Crystal  System  Functional  Remark  Result
hydroxyl-terminated monoclinic HfO2(-111) with 2.3 terminal and 2.3 bridged OH per nm²  band of the Hf-O stretch of OH bonded to two Hf (the lower in wavenumber of 2 such; one mode per cell) at the reacting site after the step O-H* + HfBr4 → O-HfBr3* + HBr, in-plane cell area of 1.3 nm²  rev-vdW-DF2  the product may have lower forms  d_avg of the bonds involved in the stretching mode 2.156 Å
hydroxylated α-Al2O3(0001) surface with 15.3 bridging OH groups per nm²  band of the Al-O stretch of OH bonded to two Al and Hf (mixed with the Hf-O stretch of OH bonded to Hf; one mode per cell) at the reacting site after the step O-HfCl3* + H2O → O-HfCl2(OH)* + HCl (earlier: HfCl4 binds at O-H and loses Cl as HCl), in-plane cell area of 1.4 nm²  r2SCAN+rVV10  the product may have lower forms  d_avg of the bonds involved in the stretching mode 1.857 Å; Cartesian spring constant between the bonded atoms along the internuclear axis 7.4 eV/Å²
α-cristobalite SiO2(101) surface with 4.9 single silanol groups per nm²  band of the Si-O stretch of OH bonded to Al and Si (mixed with the Al-O stretch of OH bonded to Al; one mode per cell) at the reacting site after the step Al-O-H* + Hf(NMe2)4 → Al-O-Hf(NMe2)3* + HNMe2 (earlier: AlMe3 monomer binds at O-H and loses Me as CH4, then H2O replaces the grafted group's Me with OH, releasing CH4 (twice)), in-plane cell area of 1.6 nm²  r2SCAN+rVV10  the product may have lower forms  d_avg of the bonds involved in the stretching mode 1.696 Å; Cartesian spring constant between the bonded atoms along the internuclear axis 16.5 eV/Å²
β-Si3N4(10-10) functionalized with NH2 at 4.5/nm² and NH at 4.5/nm²  band of the Si-N stretch of NH2 bonded to Hf and Si (mixed with the rock of NH2 bonded to Hf and Si; one mode per cell) at the reacting site after the step N-H* + HfCl4 → N-HfCl3* + HCl, in-plane cell area of 1.3 nm²  DFT (PBEsol)  the product may have lower forms  d_avg of the bonds involved in the stretching mode 1.800 Å